DFT results

PBEsol run on tetragonal HfTiCu4In2 (P4/mmm) finished: volume = 15 Å³/atom
LDA run on Y3Ga (P4/mmm) finished: density of states within about 0.2 eV of the Fermi level = 1.052 states/eV per atom, mean Fermi velocity = 2.753 10⁵ m/s